The B_Si-C_i associate in 4H-silicon carbide (4H polytype, charge 0, spin 1/2, on the hexagonal site of Si, about Cs symmetry, nucleus: C with 1 B at 1.46 Å and 2 C at 1.52 Å, part of the defect and with the most spin) was studied in PBEsol on HSE06 geometries, where its isotropic ¹³C hyperfine coupling a equals 52.3 MHz, its axial ¹³C hyperfine coupling b (A∥ = a + 2b) equals 51.2 MHz and its net spin on the atom (in its Voronoi cell) equals 0.495 electrons.
Within r2SCAN on HSE06 geometries, the point defect C_O in beta-gallium oxide (charge +1, spin 1/2, on the O site with 3 Ga at a mean 1.87 Å, about Cs symmetry, nucleus: C with 1 O at 1.45 Å and 3 Ga at 1.97 to 2.27 Å, part of the defect and with the most spin) (remark: this charge is never the stable one; in a test radical the isotropic part was over 25% off the all-electron value) is found to have an isotropic ¹³C hyperfine coupling a of 147 MHz and an axial ¹³C hyperfine coupling b (A∥ = a + 2b) of 61.9 MHz.
Within PBEsol on HSE06 geometries, the V_C-V_C associate in carbon (Fd-3m) (charge +1, spin 1/2, about Cs symmetry, nucleus: C with 4 C at 1.54 to 1.57 Å, 2.44 Å from the atom with the most spin, mean of 2 alike) (remark: may be spin-contaminated) is found to have an isotropic ¹³C hyperfine coupling a of 12.0 MHz, an axial ¹³C hyperfine coupling b (A∥ = a + 2b) of 1.69 MHz and a net spin on the atom (in its Voronoi cell) of 0.013 electrons.
The point defect C_i in corundum (alumina) (charge +3, spin 1/2, about C1 symmetry, nucleus: C with 3 O at 1.36 to 1.38 Å and 1 Al at 2.24 Å, part of the defect and with the most spin) was studied in HSE06 (remark: a lower, rearranged state exists), where its isotropic ¹³C hyperfine coupling a equals 597 MHz, its axial ¹³C hyperfine coupling b (A∥ = a + 2b) equals 73.1 MHz, its net spin on the atom (in its Voronoi cell) equals 0.650 electrons, its net s spin on the atom (in its PAW sphere) equals 0.088 electrons and its net p spin on the atom (in its PAW sphere) equals 0.366 electrons.
Within r2SCAN on HSE06 geometries, the C_N-V_N associate in β-silicon nitride (charge -1, spin 1/2, on the N site with 3 Si at a mean 1.73 Å and the N site with 3 Si at a mean 1.74 Å, about Cs symmetry, nucleus: C with 3 Si at 1.78 Å, part of the defect, 2.87 Å from the atom with the most spin) (remark: in a test radical the isotropic part was over 25% off the all-electron value) is found to have an isotropic ¹³C hyperfine coupling a of -0.99 MHz and an axial ¹³C hyperfine coupling b (A∥ = a + 2b) of 0.90 MHz.
Within HSE06, the C_O-P_Si associate in alpha-quartz silica (P3_221) (charge 0, spin 1/2, about C1 symmetry, nucleus: C with 1 P at 1.64 Å and 1 Si at 1.77 Å, part of the defect and with the most spin) is found to have an isotropic ¹³C hyperfine coupling a of 58.1 MHz, an axial ¹³C hyperfine coupling b (A∥ = a + 2b) of 65.7 MHz, a net spin on the atom (in its Voronoi cell) of 0.786 electrons, a net s spin on the atom (in its PAW sphere) of 0.021 electrons and a net p spin on the atom (in its PAW sphere) of 0.366 electrons.